Computed values

## BaSiTeO6 in P-6c2
r²SCAN results
computed smallest direct gap: 4.406 eV

## LaCo2SiAs in I4mm
r²SCAN results
lowest optical phonon at the zone centre (negative if imaginary): 135.9 cm⁻¹

## monoclinic Ca6S5Se in #12, -3% uniaxial strain along [100], other dimensions held
GW (G0W0@PBEsol) results
computed smallest direct gap: 4.416 eV

## L12 Pt3Al, -3.6% biaxial strain in the (001) plane, other dimensions held
PET-OMAD-S (machine-learned potential) results
energy relative to the unstrained cell: 66.36 meV/atom
mean in-plane stress, positive in tension: -22.72 GPa